Q: What does DFT (r2SCAN) give for AgIn2Ga in P4/mmm?
A: The main component V$_{zz}$ of the EFG tensor at Ag is -0.24 ×10²¹ V/m², the silver electric field gradient (EFG) asymmetry parameter is 0.00, the main component V$_{zz}$ of the EFG tensor at In is 0.53 ×10²¹ V/m², the indium electric field gradient (EFG) asymmetry parameter is 0.00, the magnitude of e²qQ/h at the In site is 9.92 MHz and the highest pure quadrupole resonance frequency of indium is 1.65 MHz.

Q: What does r2SCAN+rVV10 give for AsBrS in P2$_1$/c?
A: The main component V$_{zz}$ of the EFG tensor at As is -18.1 ×10²¹ V/m², the arsenic electric field gradient (EFG) asymmetry parameter is 0.58, the magnitude of e²qQ/h at the As site is 136 MHz, the highest pure quadrupole resonance frequency of arsenic is 71.6 MHz, the main component V$_{zz}$ of the EFG tensor at S is -16.2 ×10²¹ V/m² and the sulfur electric field gradient (EFG) asymmetry parameter is 0.66.